r²SCAN predicts that a neutral vacant nickel site (Va_Ni) in W2NiPt3 (Pmma, no. 51) (Ni-rich) has a formation enthalpy of 1.83 eV. HSE predicts that AlSbO4 (aluminum antimonate) (I41md, no. 109) has a calculated Eg^dir of 3.46 eV.